First-principles data

Calculations on rhombohedral Cl6 Ni1 Ra1 (space group #166) with DFT (r2SCAN) (remark: doubtful: the gap is so narrow that the bands may be inverted) yield a harmonic mean of the directional hole effective masses of 1.529 m_0.